{"compound": "BaPtAs", "space_group": "P213", "system": "r2SCAN structure", "method": "HSE06 + Boltzmann transport with a constant mean free path", "remark": "the same calculation in r2SCAN missed its lab check; without dispersion, so weakly bound layers or chains may lie too far apart; the mean Hall coefficient's sign depends on the scattering that is assumed", "ordinary weak-field Hall coefficient at 295 K (negative if electron-like) [×10⁻¹⁰ m³/C]": 42.4}
{"compound": "MgRh₆P₄", "space_group": "P6̄m2, No. 187", "system": "DFT-r2SCAN optimised crystal structure", "method": "r2SCAN + spin-orbit coupling + Boltzmann transport with a constant mean free path", "remark": "the same calculation in r2SCAN missed its lab check; the mean Hall coefficient's sign depends on the scattering that is assumed", "ordinary weak-field Hall coefficient at 295 K (negative if electron-like) (field along a) [×10⁻¹⁰ m³/C]": -3.90, "ordinary weak-field Hall coefficient at 295 K (negative if electron-like) (field along c) [×10⁻¹⁰ m³/C]": 6.79, "ordinary weak-field Hall coefficient at 295 K (negative if electron-like) (averaged over directions) [×10⁻¹⁰ m³/C]": -0.337}
{"compound": "Na₂HgPb", "space_group": "Cmcm, No. 63", "system": "r2SCAN-optimized geometry, lattice parameters a > b > c", "method": "r2SCAN + spin-orbit coupling + Boltzmann transport with a constant mean free path", "remark": "the same calculation in r2SCAN missed its lab check; a component's sign depends on the scattering that is assumed; so anisotropic that a polycrystal's value can lie far from the mean", "ordinary weak-field Hall coefficient at 295 K (negative if electron-like) (field along a) [×10⁻¹⁰ m³/C]": 21.5, "ordinary weak-field Hall coefficient at 295 K (negative if electron-like) (field along b) [×10⁻¹⁰ m³/C]": 45.3, "ordinary weak-field Hall coefficient at 295 K (negative if electron-like) (field along c) [×10⁻¹⁰ m³/C]": 124, "ordinary weak-field Hall coefficient at 295 K (negative if electron-like) (averaged over directions) [×10⁻¹⁰ m³/C]": 63.7}
{"compound": "LiSr₂Ge₃", "space_group": "Fddd, No. 70", "system": "r²SCAN geometry, a < b < c setting", "method": "PBEsol + Boltzmann transport with a constant mean free path", "remark": "the same calculation in r2SCAN missed its lab check; so anisotropic that a polycrystal's value can lie far from the mean", "ordinary weak-field Hall coefficient at 295 K (negative if electron-like) (field along a) [×10⁻¹⁰ m³/C]": 67.4, "ordinary weak-field Hall coefficient at 295 K (negative if electron-like) (field along b) [×10⁻¹⁰ m³/C]": 41.2, "ordinary weak-field Hall coefficient at 295 K (negative if electron-like) (field along c) [×10⁻¹⁰ m³/C]": -68.5, "ordinary weak-field Hall coefficient at 295 K (negative if electron-like) (averaged over directions) [×10⁻¹⁰ m³/C]": 13.4}
{"compound": "Y2RhSi3", "space_group": "P63/mmc", "system": "r2SCAN structure", "method": "r2SCAN + spin-orbit coupling + Boltzmann transport with a constant mean free path", "remark": "the same calculation in r2SCAN missed its lab check", "ordinary weak-field Hall coefficient at 295 K (negative if electron-like) (field along a) [×10⁻¹⁰ m³/C]": 1.21, "ordinary weak-field Hall coefficient at 295 K (negative if electron-like) (field along c) [×10⁻¹⁰ m³/C]": 20.9, "ordinary weak-field Hall coefficient at 295 K (negative if electron-like) (averaged over directions) [×10⁻¹⁰ m³/C]": 7.78}
{"compound": "Y₃Cu₄Ge₄", "space_group": "Immm, No. 71", "system": "r²SCAN geometry, a < b < c setting", "method": "r2SCAN + spin-orbit coupling + Boltzmann transport with a constant mean free path", "remark": "the same calculation in r2SCAN missed its lab check; so anisotropic that a polycrystal's value can lie far from the mean", "ordinary weak-field Hall coefficient at 295 K (negative if electron-like) (field along a) [×10⁻¹⁰ m³/C]": 5.54, "ordinary weak-field Hall coefficient at 295 K (negative if electron-like) (field along b) [×10⁻¹⁰ m³/C]": 7.98, "ordinary weak-field Hall coefficient at 295 K (negative if electron-like) (field along c) [×10⁻¹⁰ m³/C]": 12.1, "ordinary weak-field Hall coefficient at 295 K (negative if electron-like) (averaged over directions) [×10⁻¹⁰ m³/C]": 8.55}
{"compound": "NiAs-type scandium monotelluride", "system": "DFT-r2SCAN optimised crystal structure", "method": "HSE06 + Boltzmann transport with a constant mean free path", "remark": "the same calculation in r2SCAN missed its lab check; without dispersion, so weakly bound layers or chains may lie too far apart; so anisotropic that a polycrystal's value can lie far from the mean", "ordinary weak-field Hall coefficient at 295 K (negative if electron-like) (field along a) [×10⁻¹⁰ m³/C]": -1.87, "ordinary weak-field Hall coefficient at 295 K (negative if electron-like) (field along c) [×10⁻¹⁰ m³/C]": 10.9, "ordinary weak-field Hall coefficient at 295 K (negative if electron-like) (averaged over directions) [×10⁻¹⁰ m³/C]": 2.40}
{"compound": "rock-salt ScS", "space_group": "Fm-3m", "system": "r2SCAN structure", "method": "HSE06 + Boltzmann transport with a constant relaxation time", "remark": "the same calculation in r2SCAN missed its lab check on Hall coefficients for a constant mean free path", "ordinary weak-field Hall coefficient at 295 K (negative if electron-like) [×10⁻¹⁰ m³/C]": -1.78}
{"compound": "Lu₈Te", "space_group": "P6̄2m, No. 189", "system": "DFT-r2SCAN optimised crystal structure", "method": "r2SCAN + spin-orbit coupling + Boltzmann transport with a constant mean free path", "remark": "the same calculation in r2SCAN missed its lab check; a component's sign depends on the scattering that is assumed; so anisotropic that a polycrystal's value can lie far from the mean", "ordinary weak-field Hall coefficient at 295 K (negative if electron-like) (field along a) [×10⁻¹⁰ m³/C]": -4.01, "ordinary weak-field Hall coefficient at 295 K (negative if electron-like) (field along c) [×10⁻¹⁰ m³/C]": -1.11, "ordinary weak-field Hall coefficient at 295 K (negative if electron-like) (averaged over directions) [×10⁻¹⁰ m³/C]": -3.04}
{"compound": "RbTe₆", "space_group": "C2/c, No. 15", "system": "at the r2SCAN equilibrium geometry, lattice constants ordered b < a < c", "method": "PBEsol + Boltzmann transport with a constant mean free path", "remark": "the same calculation in r2SCAN missed its lab check; without dispersion, so weakly bound layers or chains may lie too far apart; so anisotropic that a polycrystal's value can lie far from the mean; numerically unsure, as it hardly conducts in one direction", "ordinary weak-field Hall coefficient at 295 K (negative if electron-like) (averaged over directions) [×10⁻¹⁰ m³/C]": 104}
{"compound": "ZrCuSi", "space_group": "Pnma, No. 62", "system": "at the r2SCAN equilibrium geometry, lattice constants ordered b < a < c", "method": "PBEsol + Boltzmann transport with a constant mean free path", "remark": "the same calculation in r2SCAN missed its lab check", "ordinary weak-field Hall coefficient at 295 K (negative if electron-like) (field along a) [×10⁻¹⁰ m³/C]": 3.77, "ordinary weak-field Hall coefficient at 295 K (negative if electron-like) (field along b) [×10⁻¹⁰ m³/C]": 4.05, "ordinary weak-field Hall coefficient at 295 K (negative if electron-like) (field along c) [×10⁻¹⁰ m³/C]": 1.10, "ordinary weak-field Hall coefficient at 295 K (negative if electron-like) (averaged over directions) [×10⁻¹⁰ m³/C]": 2.97}
{"compound": "Pt₂ZrIn", "space_group": "Fm3̄m, No. 225", "system": "DFT-r2SCAN optimised crystal structure", "method": "LAK + Boltzmann transport with a constant relaxation time", "remark": "the same calculation in r2SCAN missed its lab check on Hall coefficients for a constant mean free path; the lattice has imaginary phonons at 295 K in one or more functionals", "ordinary weak-field Hall coefficient at 295 K (negative if electron-like) [×10⁻¹⁰ m³/C]": 0.175}
{"compound": "YCu₄In", "space_group": "F4̄3m, No. 216", "system": "DFT-r2SCAN optimised crystal structure", "method": "HSE06 + Boltzmann transport with a constant mean free path", "remark": "the same calculation in r2SCAN missed its lab check; its Fermi surface is small, so slight doping could change this greatly", "ordinary weak-field Hall coefficient at 295 K (negative if electron-like) [×10⁻¹⁰ m³/C]": -290}
{"compound": "La₂MgCu₂", "space_group": "P4/mbm, No. 127", "system": "DFT-r2SCAN optimised crystal structure", "method": "HSE06 + Boltzmann transport with a constant mean free path", "remark": "the same calculation in r2SCAN missed its lab check", "ordinary weak-field Hall coefficient at 295 K (negative if electron-like) (field along a) [×10⁻¹⁰ m³/C]": -0.130, "ordinary weak-field Hall coefficient at 295 K (negative if electron-like) (field along c) [×10⁻¹⁰ m³/C]": -1.94, "ordinary weak-field Hall coefficient at 295 K (negative if electron-like) (averaged over directions) [×10⁻¹⁰ m³/C]": -0.732}
{"compound": "SrCo₂Al₉", "space_group": "P6/mmm, No. 191", "system": "DFT-r2SCAN optimised crystal structure", "method": "HSE06 + Boltzmann transport with a constant mean free path", "remark": "the same calculation in r2SCAN missed its lab check", "ordinary weak-field Hall coefficient at 295 K (negative if electron-like) (field along a) [×10⁻¹⁰ m³/C]": 13.0, "ordinary weak-field Hall coefficient at 295 K (negative if electron-like) (field along c) [×10⁻¹⁰ m³/C]": 6.30, "ordinary weak-field Hall coefficient at 295 K (negative if electron-like) (averaged over directions) [×10⁻¹⁰ m³/C]": 10.8}
{"compound": "L12 Pt₃Zn", "space_group": "Pm3̄m, No. 221", "system": "DFT-r2SCAN optimised crystal structure", "method": "PBEsol + Boltzmann transport with a constant relaxation time", "remark": "the same calculation in r2SCAN missed its lab check on Hall coefficients for a constant mean free path", "ordinary weak-field Hall coefficient at 295 K (negative if electron-like) [×10⁻¹⁰ m³/C]": 0.886}